## Ir(111): cyclo[CH2CH2CH2CHCH]* → cyclo[CH2CH2CHCHCH]* + H*
r2SCAN+rVV10//rev-vdW-DF2 results
remark: the same calculation in rev-vdW-DF2 missed its lab check
ETS − EIS, with the adsorbed reactant as initial state: 0.48 eV
transition-state energy relative to the gas-phase reactant: -1.36 eV

## bare monoclinic HfO2 (-111) slab, band of the antisymmetric C-H stretch of CH3 bonded to N (the higher in wavenumber of 2 such; one mode per cell) at the reacting site after the step SiMe3(NMe2) → SiMe3* + NMe2*, cell area 1.3 nm²
rev-vdW-DF2 results
remark: such values missed their lab check in r2SCAN+rVV10; the product may have lower forms
harmonic vibrational frequency: 2987 cm⁻¹

## Ge-alloyed polar Pca2₁ ZrO2 with Ge on 6.25% of cation sites, (001)-oriented film at -2% biaxial strain, single Zr30Ge2O64 special quasirandom structure
r2SCAN+rVV10 results
remark: not checked against measurements
lattice constant a: 5.190 Å
unit-cell parameter b: 4.941 Å
lattice constant c: 5.133 Å

## a-Si3N4 with 4.3 NH2/nm² and 4.3 NH/nm², tetraisopropoxohafnium adsorbed on a full inhibitor layer of acetylacetone (enol) (bound by Hacac + NH2* → C5H7O2* + NH3; 3.4 per nm²), surface cell area 1.16 nm², p = 10 Pa
transition-state theory on r2SCAN+rVV10 results
remark: not checked against measurements; crowded by its periodic images; one patch of a glass that a learned potential made; the slab has a lower form; with estimated vibrations
log10(equilibrium coverage) of the molecularly adsorbed species at 250 °C, as a fraction of sites and with reactions neglected: -5.5

## HfO2 (polar orthorhombic Pca2₁) doped with Mg on 3.12% of the cation sublattice and charge-balanced by vacancies on 1.56% of O sites, (001)-oriented film at -3% biaxial strain, single Hf31MgO63 special quasirandom structure
r2SCAN+rVV10 results
V per cation: 31.78 Å^3
mean polar displacement of the anions from their fluorite sites: 0.295 Å
average in-plane normal stress, (σ1 + σ2)/2, tension positive: -15.7 GPa

## non-crystalline Ta2O5 with 4.7 surface OH groups per square nanometer, reaction Ru(acac)2(CO)2 → Ru(acac)(CO)2* + acac* (Ru(acac)2(CO)2 = bis(acetylacetonato)dicarbonylruthenium), surface cell area 1.27 nm², p = 10 Pa
transition-state theory on optB88-vdW//r2SCAN+rVV10 results
remark: r2SCAN+rVV10 missed its lab check on sticking probabilities; crowded by its periodic images; from a constrained structure, not a true saddle; one patch of a glass that a learned potential made; the product can fall back, so it assumes a further step that takes 1 s; the slab has a lower form; with estimated vibrations
log10 of the net rate per site in s⁻¹ at 150 °C, for this reaction in the absence of competing ones: -15.1
log10 of the net rate per site in s⁻¹ at 250 °C, for this reaction in the absence of competing ones: -12.3
log10 of the net rate per site in s⁻¹ at 350 °C, for this reaction in the absence of competing ones: -12.6
log10 of the net rate per site in s⁻¹ at 450 °C, for this reaction in the absence of competing ones: -13.2

## MoF6 adsorbed on Mo(111)
rev-vdW-DF2 results
remark: this method missed its lab check on binding energies
harmonic Gibbs free energy of adsorption at 10 Pa and 200 °C: -2.23 eV
harmonic Gibbs free energy of adsorption at 10 Pa and 300 °C: -2.03 eV
harmonic Gibbs free energy of adsorption at 10 Pa and 400 °C: -1.83 eV

## single Ru adatom on the Ag(111) surface
r2SCAN+rVV10 results
remark: this method missed its lab check on barriers
hopping diffusion barrier E_hop along the lowest-barrier direction: 0.042 eV

## clean (110) surface of tungsten, C atom (in C10H9ClHf; bonded to 2 C and Hf, and to 2 W of the surface) of reacted HfCp2Cl2 (split into C10H9ClHf (on W), H (on W) and Cl (on W)), coverage = 0.88/nm2
PBEsol ΔSCF on r2SCAN+rVV10 geometries results
remark: its lab check passed, but had no case like this; other products may be lower
binding energy Eb of the carbon 1s level with respect to the Fermi energy after calibration to one experimental line: 284.44 eV

## α-cristobalite SiO2(101) with 4.9 single silanols per nm², Cl atom (in Cl2Hf; bonded to Hf; one of 2 alike) of the adsorbed product of the step O-H* + O-HfCl3* → (O)2HfCl2* + HCl (earlier: HfCl4 binds at O-H and loses Cl as HCl), coverage 0.61 per nm²
r2SCAN+rVV10 results
remark: the product may have lower forms
d(Cl–Hf): 2.31 Å
height above the topmost non-hydrogen atom of the adsorbate-free surface: 2.5 Å

## cation-codoped polar orthorhombic Hf0.5Zr0.5O2 containing Sc (6.25% of cation sites) and W (3.12% of cation sites), fully relaxed, single Zr15Hf14Sc2WO64 SQS
r2SCAN+rVV10 results
remark: not checked against measurements
⟨ε∞⟩: 4.96

## amorphous InGaZnO4 generated with a cooling rate of 270 K/ps, O atom (bonded to 2 In, 1 Ga and 1 Zn; to 2 In and 1 Ga without the defect; 2.97 Å from the defect) at interstitial H (charge -1; as H on metal; nearest metals Ga at 1.5 Å, Zn at 2.5 Å, In at 2.6 Å, Zn at 2.9 Å and In at 3.3 Å)
r2SCAN meta-GGA results
remark: not checked against measurements; a learned potential made the glass; usually not the lowest form at this charge; without the cell's charged background, about 0.2 eV higher per unit of positive charge; with the core hole its sign may differ
initial-state O 1s core-level shift (CLS) from the mean O binding energy in the defect-free film: 0.01 eV
O 1s binding energy shift in the initial-state approximation, relative to the same atom without the defect: 0.29 eV